Simulation summary

When YAuGe [P6_3mc, no. 186] is calculated with r2SCAN + spin-orbit coupling (remark: The undoped crystal's own electrons and holes change the coefficient by 10 μV/K or more up to 10²⁰ per cm³ at 300 K, up to 10²⁰ at 600 K and up to 10²⁰ at 900 K, and the second set's often at heavier doping and lower temperature too. Those values, of which some even have their sign reversed, hang on the overlap, and on giving electrons and holes the same relaxation time. r2SCAN can close a real gap. HSE06 gives these bands no gap), the intrinsic carrier concentration at 300 K is 1.8e+20 cm⁻³, the intrinsic carrier concentration at 600 K is 2.5e+20 cm⁻³ and the intrinsic carrier concentration at 900 K is 3.4e+20 cm⁻³.

When CaAu2GeSe4 [I222, no. 23] is calculated with r2SCAN + spin-orbit coupling (remark: The undoped crystal's own electrons and holes change the coefficient by 10 μV/K or more up to 10¹⁸ per cm³ at 900 K, and the second set's often at heavier doping and lower temperature too. Those values hang on the gap, and on giving electrons and holes the same relaxation time. r2SCAN usually makes a gap too narrow. HSE06 gives these bands a gap of 1.52 eV), the intrinsic carrier concentration at 600 K is 9.8e+14 cm⁻³ and the intrinsic carrier concentration at 900 K is 7.1e+16 cm⁻³.

We ran HSE06 + spin-orbit coupling on half-Heusler LiMgAs and found that its intrinsic carrier concentration at 900 K is 8.3e+14 cm⁻³.

When Ca6Te5Se [C2/m, no. 12] is calculated with r2SCAN + spin-orbit coupling, the intrinsic carrier concentration at 900 K is 2e+15 cm⁻³.